Calculated properties

* rutile TiO2 with 1 Al for Ti and 1 interstitial H in 8 formula units, lowest arrangement found, stress-free, space group P1, the ideal rutile cell's axes a ≤ b, single domain at 0 K and fixed strain: LDA (remark: the same calculation in r2SCAN+rVV10 missed its lab check; undoped rutile TiO2 comes out much too soft) average static dielectric constant 119, ε_s along a 101, static dielectric constant along b 133, ε_c(0) 123